Calculations on Cs4RbCuSb2 [R-3m] with TPSS (remark: doubtful: it includes the strain energy of another functional's geometry) yield a mixing enthalpy with respect to R-3m Cs5CuSb2 and R-3m Rb5CuSb2 of 13.34 meV/atom.